{"formula": "GaAlPSb", "sg": "R3m", "xc": "GGA-PBE", "lowest ω_opt(Γ) (< 0 if imaginary) [cm-1]": 70.33}
{"formula": "TaMoN2", "sg": "P3m1, No. 156", "xc": "GGA-PBEsol", "lowest ω_opt(Γ) (< 0 if imaginary) [cm-1]": 92.48}
{"formula": "WAlN2", "sg": "P3m1, No. 156", "xc": "PET-OMat-S (machine-learned potential)", "lowest ω_opt(Γ) (< 0 if imaginary) [cm-1]": 171.3}
{"formula": "TaNbW2Mo2", "sg": "Amm2, No. 38", "xc": "SevenNet-l3i5 (machine-learned potential)", "lowest ω_opt(Γ) (< 0 if imaginary) [cm-1]": 92.10}
{"formula": "SnGeSb2Te5", "sg": "Cm, No. 8", "xc": "GGA-PBE", "lowest ω_opt(Γ) (< 0 if imaginary) [cm-1]": -46.02}
{"formula": "Sb4S3Te3", "sg": "Cm", "xc": "MACE-MPA-0+D3(BJ) (machine-learned potential)", "lowest ω_opt(Γ) (< 0 if imaginary) [cm-1]": 39.53}
{"formula": "NbSiC2", "sg": "P3m1, No. 156", "xc": "SevenNet-l3i5 (machine-learned potential)", "lowest ω_opt(Γ) (< 0 if imaginary) [cm-1]": 147.4}
{"formula": "AgAl6", "sg": "C2/m, No. 12", "xc": "EAM (force field)", "lowest ω_opt(Γ) (< 0 if imaginary) [cm-1]": 100.8}